Calculated properties

compound, space group, case, functional, remark, result
HfTiN, C2/m, "(001) surface, 9.7 Å film", PBEsol, -, DOS near E_F (about ±0.2 eV) 0.881 states/eV per atom
MgCu2In(11-20) surface, P6_3/mmc, 10.9 Å slab, PBEsol, doubtful, DOS near E_F (about ±0.2 eV) 0.416 states/eV per atom
YZn2Ga, -, "(10-10) slab, around 7 Å in thickness, indices relative to the ordered structure's axes, outermost Y exchanged for Gd", r2SCAN, -, DOS near E_F (about ±0.2 eV) 0.483 states/eV per atom; spin polarisation of the electronic states near the Fermi level 24.39 %; largest local spin magnetic moment μ_spin 7.170 μB
Mg2ScSn3, Cmmm, "(100) surface, 6.7 Å film", LDA, doubtful, DOS near E_F (about ±0.2 eV) 0.658 states/eV per atom
Mn2NiAl3, P4/mmm, -, LDA, -, DOS near E_F (about ±0.2 eV) 0.569 states/eV per atom; spin polarisation of the electronic states near the Fermi level -22.51 %; largest local spin magnetic moment μ_spin 2.253 μB
Mn2ZnC, P63/mmc, "(10-10) surface, 7.3 Å film", PBEsol, -, DOS near E_F (about ±0.2 eV) 0.674 states/eV per atom; largest local spin magnetic moment μ_spin 2.671 μB
Ni3GaTe2, P6_3/mmc, "two-dimensional structure, 1L", rVV10, -, DOS near E_F (about ±0.2 eV) 0.674 states/eV per atom
Co2In3, P-3m1, -, HSE06, -, DOS near E_F (about ±0.2 eV) 0.363 states/eV per atom; spin polarisation of the electronic states near the Fermi level -46.46 %; largest local spin magnetic moment μ_spin 1.731 μB
La6AgIn5(100) surface, Cmmm, 8.2 Å slab, r2SCAN, -, DOS near E_F (about ±0.2 eV) 1.187 states/eV per atom
ScHfCu(110) surface, I4mm, 11.1 Å slab, r2SCAN+SOC, -, DOS near E_F (about ±0.2 eV) 1.007 states/eV per atom
Ca4AuZn(110) surface, P4/mmm, 10.3 Å slab, r2SCAN, doubtful, DOS near E_F (about ±0.2 eV) 0.919 states/eV per atom
Cu2GeTe3, -, "(010) slab, slab thickness of about 13 Å", BEEF-vdW, -, DOS near E_F (about ±0.2 eV) 0.175 states/eV per atom
Au2AgZn4(0001) surface, R-3m, 6.9 Å slab, r2SCAN, -, DOS near E_F (about ±0.2 eV) 0.337 states/eV per atom
B19 TiPd(100) surface, -, 6.8 Å slab, TASK, -, DOS near E_F (about ±0.2 eV) 1.283 states/eV per atom
Hf2TlC(10-10) surface, P6_3/mmc, 5.7 Å slab, r2SCAN, -, DOS near E_F (about ±0.2 eV) 0.711 states/eV per atom
CrRh3, -, "(100) slab, thickness ≈ 8 Å, Pt substituted for the outermost Cr", HSE06, -, DOS near E_F (about ±0.2 eV) 0.887 states/eV per atom